Formula; Theory; Remark; Surface reaction energy ΔE, each adsorbate in its own cell [eV]
dissociation of adsorbed cyclo[CH(O)CHCHCHCH] into adsorbed Cp and O on Ru(0001); optB88-vdW//rev-vdW-DF2; not checked against measurements; -1.48